Formula	Space group	Theory	Result
Hf2VAl3	P63/mmc	r²SCAN	average partial charge on hafnium by Bader partitioning 0.95 e; average partial charge on vanadium by Bader partitioning -0.16 e; average partial charge on aluminum by Bader partitioning -0.58 e
Mn2TiGa	P4/mmm	r²SCAN	average Bader volume per Mn atom 14.1 Å³; average Bader volume per Ti atom 10.4 Å³; average Bader volume per Ga atom 15.8 Å³
I4 Ra4 Rh1	C2/m	r2SCAN+rVV10	atomic volume 47.5 Å³/atom
P3 S1 Se4 Y8	R-3m	r²SCAN	daylight transmission at 10 nm thickness 80 %; hyperbolic spectral bandwidth Δ(ħω) 0.18 eV; mean interband ε″ (800–2500 nm) 8.8